Calculated properties

| formula | system | functional | remark | formation energy E_f of the defect with charge 0 for a Fermi level at the top of the valence band [eV] |
|---|---|---|---|---|
| zinc-blende Ge0.5Si0.5 | Na_i center, dopant-favourable growth limit, μ_Na − μ_Na(elemental) = -0.42 eV | r2SCAN with HSE06 band edges + a hydrogenic model with r2SCAN's band mass | a lower state may be missing; not checked against measurements | 2.34 |